First-principles data

Al5GaPAs5 (space group #25) was studied in HSE06 hybrid DFT, where its computed largest spacing between adjacent energy levels near the Fermi level equals 2.034 eV and its computed HOMO-LUMO gap equals 2.034 eV. Within DFT (PBEsol), CoNiAl6 (space group P-6m2) is found to have a density of states within about 0.4 eV of the Fermi energy of 0.347 states/eV per atom. Within vdW-DF-cx, Ta (space group Pm-3n) is found to have a density of states within about 0.4 eV of the Fermi energy of 1.098 states/eV per atom. Within r2SCAN+rVV10, K2NaCrF6 (space group Fm-3m) is found to have a computed largest spacing between adjacent energy levels near the Fermi level of 3.639 eV and a computed HOMO-LUMO gap of 3.639 eV. Within r2SCAN meta-GGA, a germanium dopant on an aluminum site (next to 10 Al and 3 Co) in Al5Co2 (space group #194) (1 out of 20) is found to have a substitution energy of 0.85 eV. Within HSE06+D3, a sheet of N2S3Cl2 (space group P21) (1 layer) (remark: doubtful) is found to have an E_vac − E_VBM of 6.78 eV. A neutral In vacancy (site 2 of 5) in In5Ga2Te5Se2 (space group P1) (42-atom cell) was studied in DFT (PBEsol), where its density of states within about 0.4 eV of the Fermi energy equals 0.370 states/eV per atom. Within r2SCAN meta-GGA, WU2 (space group #139) is found to have an average volume per atom of 18.9 Å3/atom.